Calculated properties

low-density a-InGaZnO4 model with ρ = 5.53 g·cm⁻³, Zn atom (neighbours O at 1.80, 1.88 and 2.20 Å; nearest metal Zn at 2.90 Å; 2.41 Å from the defect) at an O vacancy (charge +2; the missing O was bonded to 2 Ga and 3 Zn; nearest metals Zn at 2.1 Å, Ga at 2.2 Å, Zn at 2.4 Å, Zn at 2.4 Å and Ga at 2.8 Å) | LAK on r²SCAN geometries (remark: such values missed their lab check; a learned potential made the glass; includes a lasting rearrangement of the glass) | electric quadrupole interaction constant C_Q(⁶⁷Zn): -51.4 MHz | quadrupolar asymmetry parameter ηQ: 0.69